DFT results

Task: estimate the r²SCAN+rVV10 result for antipolar orthorhombic (Pbca) Hf0.5Zr0.5O2 doped with 3.12 cat.% Be, charge-compensated by oxygen vacancies on 1.56% of the O sites (epitaxially strained to the (111) plane of the polar phase at +2% biaxial strain, in its own lowest-energy orientation, single Zr16Hf15BeO63 SQS).
Answer: effective coordination number of Be 3.0, mean bond length of beryllium atoms 1.583 Å, effective coordination number of Hf 6.7, mean bond length of hafnium atoms 2.143 Å, effective coordination number of Zr 6.7 and mean bond length of zirconium atoms 2.161 Å